{"formula": "tetragonal PbPt5Si", "sg": "P4/mmm", "case": "hole-type charge carriers", "xc": "r²SCAN with spin–orbit coupling", "remark": "The undoped crystal's own electrons and holes change the coefficient by 10 μV/K or more up to 10²¹ per cm³ at 300 K, up to 10²¹ at 600 K and up to 10²¹ at 900 K, and the second set's often at heavier doping and lower temperature too. Those values, of which some even have their sign reversed, hang on the overlap, and on giving electrons and holes the same relaxation time. HSE06 gives these bands no gap", "Seebeck coefficient S at T = 900 K and doping concentration 1e+18 cm⁻³ [uV/K]": -10, "Seebeck coefficient S at T = 900 K and doping concentration 1e+19 cm⁻³ [uV/K]": -10, "Seebeck coefficient S at T = 900 K and doping concentration 1e+20 cm⁻³ [uV/K]": -9, "Seebeck coefficient S at T = 900 K and doping concentration 1e+21 cm⁻³ [uV/K]": 1}
{"formula": "Li3Ga(BO3)2", "sg": "P-1", "case": "holes", "xc": "HSE06 with spin–orbit coupling", "remark": "The holes are so heavy that they may hop rather than move in bands, which the calculation assumes", "Seebeck coefficient S at T = 900 K and doping concentration 1e+18 cm⁻³ [uV/K]": 812, "Seebeck coefficient S at T = 900 K and doping concentration 1e+19 cm⁻³ [uV/K]": 614, "Seebeck coefficient S at T = 900 K and doping concentration 1e+20 cm⁻³ [uV/K]": 416, "Seebeck coefficient S at T = 900 K and doping concentration 1e+21 cm⁻³ [uV/K]": 216}
{"formula": "high-temperature hexagonal Al2BaO4", "case": "hole-type charge carriers", "xc": "HSE06 with spin–orbit coupling", "Seebeck coefficient S at T = 900 K and doping concentration 1e+18 cm⁻³ [uV/K]": 838, "Seebeck coefficient S at T = 900 K and doping concentration 1e+19 cm⁻³ [uV/K]": 640, "Seebeck coefficient S at T = 900 K and doping concentration 1e+20 cm⁻³ [uV/K]": 441, "Seebeck coefficient S at T = 900 K and doping concentration 1e+21 cm⁻³ [uV/K]": 240}
{"formula": "orthorhombic SnAg2BaSe4", "sg": "I222", "case": "hole-type charge carriers", "xc": "HSE06 with spin–orbit coupling", "Seebeck coefficient S at T = 900 K and doping concentration 1e+18 cm⁻³ [uV/K]": 498, "Seebeck coefficient S at T = 900 K and doping concentration 1e+19 cm⁻³ [uV/K]": 318, "Seebeck coefficient S at T = 900 K and doping concentration 1e+20 cm⁻³ [uV/K]": 142}
{"formula": "triclinic Hf3CeO8", "sg": "P-1", "case": "hole-type charge carriers", "xc": "HSE06 with spin–orbit coupling", "Seebeck coefficient S at T = 900 K and doping concentration 1e+18 cm⁻³ [uV/K]": 821, "Seebeck coefficient S at T = 900 K and doping concentration 1e+19 cm⁻³ [uV/K]": 623, "Seebeck coefficient S at T = 900 K and doping concentration 1e+20 cm⁻³ [uV/K]": 425, "Seebeck coefficient S at T = 900 K and doping concentration 1e+21 cm⁻³ [uV/K]": 230}
{"formula": "rhombohedral Cd5Te4S", "sg": "R3m", "case": "electron transport", "xc": "HSE06 with spin–orbit coupling", "Seebeck coefficient S at T = 900 K and doping concentration 1e+18 cm⁻³ [uV/K]": -382, "Seebeck coefficient S at T = 900 K and doping concentration 1e+19 cm⁻³ [uV/K]": -200, "Seebeck coefficient S at T = 900 K and doping concentration 1e+20 cm⁻³ [uV/K]": -67}
{"formula": "Ba3YScS6", "sg": "R-3c", "case": "holes", "xc": "r²SCAN with spin–orbit coupling", "Seebeck coefficient S at T = 900 K and doping concentration 1e+18 cm⁻³ [uV/K]": 821, "Seebeck coefficient S at T = 900 K and doping concentration 1e+19 cm⁻³ [uV/K]": 622, "Seebeck coefficient S at T = 900 K and doping concentration 1e+20 cm⁻³ [uV/K]": 424, "Seebeck coefficient S at T = 900 K and doping concentration 1e+21 cm⁻³ [uV/K]": 230}
{"formula": "ZrV2O7", "sg": "Pa-3", "case": "holes", "xc": "r²SCAN with spin–orbit coupling", "remark": "The holes are so heavy that they may hop rather than move in bands, which the calculation assumes", "Seebeck coefficient S at T = 900 K and doping concentration 1e+18 cm⁻³ [uV/K]": 837, "Seebeck coefficient S at T = 900 K and doping concentration 1e+19 cm⁻³ [uV/K]": 638, "Seebeck coefficient S at T = 900 K and doping concentration 1e+20 cm⁻³ [uV/K]": 440, "Seebeck coefficient S at T = 900 K and doping concentration 1e+21 cm⁻³ [uV/K]": 240}